surface reaction MoO$_{2}$Br_ads → MoOBr_ads + O_ads on single-crystal Mo(111) by rev-vdW-DF2 (remark: this method missed its lab check) → energy barrier for the surface reaction from the adsorbed initial state 0.85 eV
4H-SiC (space group P63mc), As on Si's site next to interstitial H, 4H polytype, charge 0, on the Si site with 4 C at 1.88 to 1.89 Å, atom: As with 1 H at 1.89 Å and 4 C at 1.93 to 1.96 Å, part of the defect by r²SCAN ΔSCF (remark: such values missed their lab check) → As 3d core-level binding energy shift relative to substitutional As on the Si site in charge state +1 -0.69 eV, initial-state component of the As 3d XPS chemical shift, referenced to arsenic substituting for silicon in the +1 charge state -0.60 eV, core-hole screening contribution to the As 3d binding-energy shift with respect to substitutional As_Si with charge +1 -0.09 eV